## the reaction Ir(cyclo[C(CH2)CHCHCHCH])* → Ir* + cyclo[C(CH2)CHCHCHCH]* on Ir(211)
RPBE//rev-vdW-DF2 results
remark: this method puts whole depositions too far uphill
reaction energy (each species adsorbed separately): 0.45 eV

## hydrogen-terminated Si(001)-2×1 surface, in-plane strain +1.5% (positive = tensile), reaction H* + H* → H2(g) (recombinative desorption) at the two atoms of one dimer (Si-H and Si-H), A = 2.44 nm² per surface cell
rev-vdW-DF2//r²SCAN+rVV10 results
remark: not checked against measurements
reaction energy (to the separated products): 1.96 eV
reaction energy (to the adsorbed products, before desorption): 1.91 eV
desorption energy of the gaseous product: 0.05 eV

## a-Si3N4 slab terminated by NH2 (4.3 nm⁻²) and NH (4.3 nm⁻²), reaction N-H* + AlMe2(OiPr) → N-AlMe2* + iPrOH (AlMe2(OiPr) = isopropoxodimethylaluminium), A = 1.16 nm² per cell
r²SCAN+rVV10 results
remark: not checked against measurements; its edge-sharing tetrahedra may be unusually reactive; one patch of a glass that a learned potential made; the slab has a lower form
reaction energy (from the separated reactants to the adsorbed products): -1.64 eV
reaction energy (from the separated reactants to the separated products): -0.74 eV
desorption energy of the gaseous product: 0.91 eV

## N(CH3)3* → CH3N(CH2)CH3* + H* on Mo(110)
RPBE//rev-vdW-DF2 results
remark: not checked against measurements
reaction energy (each species adsorbed separately): -0.49 eV

## loss of one Cl atom from adsorbed AlCl4 to the surface, forming AlCl3* and Cl*, on Al-terminated Al3Ti(110)
rev-vdW-DF2 results
remark: this method puts whole depositions too far uphill
reaction energy (each species adsorbed separately): -0.32 eV

## w-CoO(0001) with a bridging OH density of 5.7 × 10¹⁴ cm⁻² (Co native oxide model), reaction [C2H3O2]* + HfCl4 → Cl* + [C2H3O2]HfCl3* at a full inhibitor layer of acetic acid (bound by AcOH + OH* → C2H3O2* + H2O; 5.7 per nm²), less one molecule per cell,, A = 1.40 nm² per cell
optB88-vdW//r²SCAN+rVV10 results
remark: not checked against measurements; other bonds change too; this method nearly closes the oxide's gap
reaction energy (from the separated reactants to the adsorbed products): -1.54 eV

## CH3C(C)CHC* → CH2C(C)CHC* + H* on Ru(0001)
RPBE//rev-vdW-DF2 results
remark: not checked against measurements
reaction energy (each species adsorbed separately): 0.16 eV

## pristine W(110), reaction [C6H5N]H* + Ta(NMe2)5 → [C6H5N]Ta(NMe2)4* + HNMe2 (Ta(NMe2)5 = pentakis(dimethylamido)tantalum) at a full inhibitor layer of aniline (bound by aniline → C6H6N* + ½ H2; 2.0 per nm²), A = 1.48 nm² per cell
optB88-vdW//r²SCAN+rVV10 results
remark: not checked against measurements
reaction energy (from the separated reactants to the adsorbed products): -0.82 eV
reaction energy (from the separated reactants to the separated products): -0.72 eV

## reaction chain-C6* → 2 CCC* on Si-terminated MnP-type RhSi(011) (axes b < a < c), chain-C6: a chain of bare carbon atoms
optB88-vdW//rev-vdW-DF2 results
remark: not checked against measurements
reaction energy (each species adsorbed separately): 0.98 eV

## loss of one Cl atom from adsorbed SiBrCl to the surface, forming SiBr* and Cl*, on Si-terminated NbSi2(10-12)
r²SCAN+rVV10//rev-vdW-DF2 results
remark: not checked against measurements
reaction energy (each species adsorbed separately): -1.00 eV

## clean TiN (100) facet, reaction [C4H7O]* + Ru(tmm)(CO)3 → [C4H7O]Ru(tmm)(CO)2* + CO (Ru(tmm)(CO)3 = tricarbonyl(trimethylenemethane)ruthenium) at a full inhibitor layer of butanal (bound by butanal → C4H7O* + ½ H2; 5.6 per nm²), A = 1.78 nm² per cell
r²SCAN+rVV10 results
remark: not checked against measurements; the separated products may be too high
reaction energy (from the separated reactants to the separated products): 2.26 eV

## Al(CH3)2Cl* + TiF4* -> Al(CH3)2ClF* + TiF3* on γ-TiAl(110) with Al termination
rev-vdW-DF2 results
remark: this method puts whole depositions too far uphill
reaction energy (each species adsorbed separately): 0.47 eV

## the reaction SiBr2I* → SiBr2* + I* on Si-terminated ZrSi2(021) (axes c < a < b)
rev-vdW-DF2 results
remark: not checked against measurements
reaction energy (each species adsorbed separately): -0.89 eV

## the reaction cyclo[C(CHCH2)CCHCHCH]* → cyclo[C(CH)CCHCHCH]* + CH2* on Si-terminated IrSi(011) (axes b < a < c)
optB88-vdW//rev-vdW-DF2 results
remark: not checked against measurements
reaction energy (each species adsorbed separately): 0.50 eV

## reaction Rh(C2H4)2(Cp)* + H* → Rh(C2H4)2* + CpH* on Al/Rh-terminated RhAl(110)
r²SCAN+rVV10//rev-vdW-DF2 results
remark: this method puts whole depositions too far uphill
reaction energy (each species adsorbed separately): -1.70 eV

## AlClF* → AlF* + Cl* on Al/Ir-terminated IrAl(110)
rev-vdW-DF2 results
remark: this method puts whole depositions too far uphill
reaction energy (each species adsorbed separately): 0.26 eV

## elementary step CH2CH* → CH2* + CH* over (Ni,Si)-terminated NiSi(010) indexed with b < a < c
r²SCAN+rVV10//rev-vdW-DF2 results
remark: not checked against measurements
reaction energy (each species adsorbed separately): -0.35 eV

## Au(111) with 0.9 Cl per nm² on its terrace, etch step *Au + *Cl → AuCl(g) (the Au is an adatom, and takes Cl from the terrace), 1.16 nm² cell
rev-vdW-DF2//r²SCAN+rVV10 results
remark: not checked against measurements
reaction energy (to the separated products): 2.04 eV
reaction energy (to the adsorbed products, before desorption): -0.21 eV
desorption energy of the gaseous product: 2.25 eV

## HfO2(001) (monoclinic phase, bare surface), etch step CCl4(g) → CCl3 (near the surface, with no covalent bond to it) + Cl (on 2 Hf), where the CCl3 is held as a cation (CCl4 breaking its C-Cl bond), surface area of 1.06 nm² per cell
RPBE//r²SCAN+rVV10 results
remark: not checked against measurements; the product is barely a minimum; the surface is metastable, as it has a lower form
reaction energy (from the separated reactants to the product): 1.11 eV

## a-SiO2 (4.1 OH/nm²), reaction [C6H4N3]* + MoO2Cl2 → Cl* + [C6H4N3]MoO2Cl at a full inhibitor layer of benzotriazole (bound by benzotriazole + OH* → C6H4N3* + H2O; 2.1 per nm²), less one molecule per cell,, A = 1.45 nm² per cell
ωB97M-V//r²SCAN+rVV10 results
remark: not checked against measurements; one patch of a glass that a learned potential made; the reference layer relaxed to a lower form; the separated products may be too high; the slab has a lower form
reaction energy (from the separated reactants to the separated products): 0.79 eV

## surface step RuCl2(CO)3* + H* ⟶ RuCl(CO)3* + HCl* on RuAl(100) terminated by Al
r²SCAN+rVV10//rev-vdW-DF2 results
remark: this method puts whole depositions too far uphill
reaction energy (each species adsorbed separately): 1.03 eV

## the reaction SiHOC(CH3)(CHC(CH3)(O))* → SiOC(CH3)(CHC(CH3)(O))* + H* on Rh(211)
optB88-vdW//rev-vdW-DF2 results
remark: not checked against measurements; a bond is so stretched that an adsorbate may be little more than its pieces
reaction energy (each species adsorbed separately): -1.06 eV

## bare C54-phase TiSi2(001), reaction RuO4 → Ru* + O* + O* + O* + O* (in which further bonds part too), A = 1.57 nm² per cell
RPBE//r²SCAN+rVV10 results
remark: not checked against measurements; other bonds change too; the slab has a lower form
reaction energy (from the separated reactants to the adsorbed products, with the surface annealed): -9.65 eV

## x = 1.75 composition of a-SiOₓ modeled by Si40O70, reaction Si-O + HF → Si-F + H-O of one molecule with one Si-O bond, one representative reaction site, 1.63 Å bond, target Si linked to 3 O and 1 Si, leaving-group O linked to 2 Si at 147° to that bond
rev-vdW-DF2 on r²SCAN+rVV10 geometries results
remark: the same calculation in r2SCAN+rVV10 missed its lab check on reaction energies; the glass is a bond-switching model; the attacked bond doesn't fully break
reaction energy (from the free gas and the empty glass, negative if favourable): 0.57 eV

## amorphous La2O3, reaction La-O + HF → La-F + H-O of one molecule with one La-O bond, at one 2.39 Å bond picked for a low transition state and for a low product, with the attacked La bonded to 6 O, and the leaving O to 3 La at angles of 105° and 106° to the bond
r²SCAN+rVV10 results
remark: this method missed its lab check on reaction energies; a learned potential made the glass; other bonds change too; the search is unsure in glasses with a metal; the molecule falls apart with no barrier; the attacked bond doesn't fully break
reaction energy (from the free gas and the empty glass, negative if favourable): -3.21 eV

## reaction Mo((CH3)3CN)2(N(CH3)2)2(NH2)* → Mo((CH3)3CN)2(N(CH3)2)(NH2)* + N(CH3)2* on Mo/N-terminated β-Mo2N(001)
RPBE//rev-vdW-DF2 results
remark: this method puts whole depositions too far uphill
reaction energy (each species adsorbed separately): -2.08 eV

## the reaction Ta(N(CH3)2)5* → Ta(N(CH3)2)4* + N(CH3)2* on Si-terminated TaSi2(10-12)
r²SCAN+rVV10//rev-vdW-DF2 results
remark: this method puts whole depositions too far uphill
reaction energy (each species adsorbed separately): -2.38 eV

## the reaction SiClF3* → SiF3* + Cl* on Si-terminated Mo5Si3(110)
rev-vdW-DF2 results
remark: not checked against measurements
reaction energy (each species adsorbed separately): -1.39 eV

## non-crystalline Al2SiO5, reaction Si-O + H2O → Si-OH + H-O of one molecule with one Si-O bond, at one 1.61 Å bond chosen for a low-energy saddle point, where the Si under attack has 4 O neighbours and the leaving O has 1 Si and 1 Al, its other bond lying at 122° to this one
PBE0-D3(BJ) on r²SCAN+rVV10 geometries results
remark: the same calculation in r2SCAN+rVV10 missed its lab check on reaction energies; a learned potential made the glass; other bonds change too; the search is unsure in glasses with a metal; the attacked bond doesn't fully break
reaction energy (from the free gas and the empty glass, negative if favourable): -0.40 eV

## F loss from TaF5* to give TaF4* and F* on the N-terminated (10-11) facet of epsilon-TaN
rev-vdW-DF2 results
remark: this method puts whole depositions too far uphill
reaction energy (each species adsorbed separately): -1.03 eV

## a-Al2O3 (7.2 OH/nm²), reaction Mo(CO)6 → Mo(CO)5* + CO at a full inhibitor layer of butanoic acid (bound by nPrCOOH + OH* → C4H7O2* + H2O; 4.5 per nm²), less one molecule per cell,, A = 1.11 nm² per cell
ωB97M-V//r²SCAN+rVV10 results
remark: not checked against measurements; one patch of a glass that a learned potential made; the reference layer relaxed to a lower form; the slab has a lower form
reaction energy (from the separated reactants to the adsorbed products): 0.66 eV
reaction energy (from the separated reactants to the separated products): 0.66 eV

## clean (110)-oriented GaAs surface, reaction Ga(CH3)3(g) → Ga(CH3)2* + CH3* (dissociative adsorption; Ga(CH3)2 goes to the As atom and CH3 to the Ga atom) at two bonded surface atoms (bare Ga and bare As), A = 1.35 nm² per surface cell
ωB97M-V//r²SCAN+rVV10 results
remark: not checked against measurements
reaction energy (from the separated reactants to the product): -1.48 eV